{"compound": "TiPt₉Cu₂ intermetallic", "space_group": "I4/mmm", "system": "I4/mmm-ordered, unlike-pair fraction 67%", "method": "MACE-MPA-0 (machine-learned potential)", "volume [Å³/atom]": 15.0}
{"compound": "CdTa2O6", "space_group": "C2/m", "method": "HSE06", "calculated smallest direct gap [eV]": 5.468}
{"compound": "PbNiC2O6", "space_group": "R-3m", "system": "at 5 GPa", "method": "LAK", "net magnetic moment [μB/atom]": 0.20}
{"compound": "eriochalcite (H₄CuO₂Cl₂)", "system": "at p = 2.5 GPa", "method": "HSE06+D3(BJ)", "largest spin moment on one atom [μB]": 0.734}
{"compound": "NbRu₂Cu intermetallic", "space_group": "P4/mmm", "system": "lattice fixed to that of NbRu₂Pt", "method": "optB88-vdW", "density of states within about 0.2 eV of the Fermi level [states/eV per atom]": 1.103, "mean Fermi velocity [10⁵ m/s]": 3.121}
{"compound": "CCl3F3Ge", "space_group": "C2/m", "system": "+2% uniaxial strain along [100]", "method": "HSE06+D3", "lattice constant a [Å]": 12.38, "lattice constant b [Å]": 9.363, "lattice constant c [Å]": 6.396, "density [g/cm³]": 2.223, "mean distance to the nearest neighbour [Å]": 1.713, "shortest distance from F to its first shell of neighbours [Å]": 1.341}
{"compound": "CdO", "space_group": "Fm-3m", "measured": "optical gap = 2.5 eV", "method": "v2-sregTM", "calculated band gap [eV]": 0.00}
{"compound": "rutile-type silicon dioxide", "measured": "formation enthalpy = -874.4 kJ/mol (stishovite, 298 K)", "method": "r2SCAN+D3(BJ)", "remark": "doubtful: it includes the strain energy of another functional's geometry", "formation energy [eV/atom]": -2.86}
{"compound": "Sc8Fe3RuPd4", "space_group": "I4/mmm", "system": "at 12 GPa", "method": "r2SCAN", "volume [Å³/atom]": 15.3}
{"compound": "Mn₂FeAl intermetallic", "space_group": "Fm3̄m", "method": "WC", "remark": "not the ground state", "density of states within about 0.2 eV of the Fermi level [states/eV per atom]": 1.133, "mean Fermi velocity [10⁵ m/s]": 1.279, "spin polarisation near the Fermi level [%]": 45.67, "largest spin moment on one atom [μB]": 2.554}
{"compound": "T′-phase lanthanum cuprate", "system": "under +5.4% shear between [001] and [110]", "method": "PBEsol+DMFT", "largest lasting moment of a d shell in the paramagnet [μB]": 0.149, "largest instantaneous moment of a d shell [μB]": 0.724, "mass enhancement of the quasiparticles": 1.436}
{"compound": "Co3Pt2", "space_group": "P-3m1", "method": "WC", "net magnetic moment [μB/atom]": 1.08}